First-principles data

| Crystal | Space group | Case | Method | Remark | Result |
|---|---|---|---|---|---|
| Co1 Hf2 Si2 | #12 | Bi atom occupying a Si lattice site (next to 3 Co, 5 Hf and 1 Si), 1/12 substitution | r2SCAN | - | N(E) within ~0.4 eV of EF 0.542 states/eV per atom |
| Ti6In2N | P4/mmm | - | MN15-L | - | N(E) within ~0.4 eV of EF 1.041 states/eV per atom |
| Al5 Mo1 | #15 | - | r2SCAN | - | N(E) within ~0.4 eV of EF 0.247 states/eV per atom |
| Nb3 Pt1 S8 | #164 | - | rVV10 | - | formation enthalpy -0.88 eV per atom |
| Ag10 Ba1 Zn2 | #2 | - | HSE06 | - | N(E) within ~0.4 eV of EF 0.289 states/eV per atom |
| Co3 Ir1 Nb2 | #166 | - | SevenNet-l3i5 (machine-learned potential) | - | volume 13.7 Å³ per atom |
| TiCoPtGa | - | (100) film, about 10 Å thick, with Pb for the outermost Ga | HSE06 | - | work function 4.25 eV |
| (001) rhenium ditelluride surface | #205 | 13.1 Å thick | r2SCAN | - | work function 4.74 eV |
| KVCl6 | F-43m | neutral V vacancy, 32-atom cell | PBEsol | - | M_tot per cell 1 μB; largest single-site spin moment (m_max) 0.370 μB |
| (110) Ag2 Ge1 S4 Sr1 surface | #31 | 10.6 Å thick | PBEsol | - | γ_surf 0.25 J/m² |
| Ag2 Br1 Cl3 | #6 | 2D sheet, 3L | rVV10 | - | N(E) within ~0.2 eV of EF 0.835 states/eV per atom |
| titanium aluminum carbide 312 | #194 | As atom occupying an Al lattice site, 1/8 substitution | PBEsol | - | energy of substitution -1.02 eV |
| Fe5Pt3Ni2 | P4/mmm | Pd substituting for Ni, 25% Pd | PBEsol | doubtful | N(E) within ~0.4 eV of EF 0.797 states/eV per atom; electron spin polarization in an energy window around EF -40.74 %; M_tot per cell 31.96 μB |
| Ag2 Al2 Zn3 | #12 | neutral interstitial B, supercell size: 28 atoms | r2SCAN | - | N(E) within ~0.4 eV of EF 0.296 states/eV per atom |
| (100) Nb3 Rh7 surface | #12 | 6.9 Å thick | OFR2 | - | work function 3.91 eV |
| Hf2 S1 Se3 | #10 | 2D sheet, 1L | r²SCAN+D3(BJ) | - | electron band mass 0.37 m0 |
| Co5 Mo1 | #189 | - | r2SCAN | doubtful | volume 11.3 Å³ per atom |
| RuO2 | P42/mnm | (100) surface, 8.9 Å film | r2SCAN | doubtful: it includes the strain energy of another functional's geometry | γ_surf 1.71 J/m² |
| In4 Mg1 Pt1 | #140 | - | PBEsol | - | a-axis lattice constant 6.879 Å; unit cell dimension c 11.00 Å; calculated density 8.659 g/cm3; average nearest-neighbour interatomic distance 2.832 Å; shortest nearest-neighbor distance 2.751 Å |
| barium iridate | #186 | - | PBEsol | doubtful: two programs disagree under PBEsol | optical constant k at λ = 193 nm 1.058 |
| Hg6 S2 Se3 Te1 | #115 | neutral vacancy on the S sublattice, 24-atom host supercell, chemical potentials taken from the elemental phases | TM | doubtful: it includes the strain energy of another functional's geometry | energy of formation 0.85 eV |
| (110) Cr1 Nb1 surface | #221 | 10.8 Å thick | rVV10 | - | work function 4.74 eV |
| Mn5 Ta4 V1 | #123 | - | PBEsol | - | formation enthalpy -0.26 eV per atom |
| Cs2VF6 | Fm-3m | - | BEEF-vdW | - | largest single-site spin moment (m_max) 0.967 μB |